Simulation summary

crystal  symmetry  functional  electronic density of states near the Fermi level (within about 0.2 eV) [states/eV per atom]
Pd$_2$Au$_3$In$_2$  C2/m, monoclinic  vdW-DF3-opt2  0.306